Computed values

- a-Si₃N₄ slab terminated by NH₂ (4.3 nm⁻²) and NH (4.3 nm⁻²), reaction N-H* + MoOF4 → N-MoOF3* + HF at a full inhibitor layer of acetic acid (bound by AcOH + NH2* → C2H3O2* + NH3; 4.3 per nm²), 1.16 nm² slab cell, gas phase at 10 Pa: transition-state theory on HSE06-D3(BJ)//r2SCAN+rVV10 (remark: not checked against measurements; its edge-sharing tetrahedra may be unusually reactive; one patch of a glass that a learned potential made; the slab has a lower form; with estimated vibrations) Arrhenius desorption energy E_des of the gaseous product, T = 400 °C 0.38 eV, lg(k_des/s⁻¹) for gaseous product desorption, T = 400 °C 11.4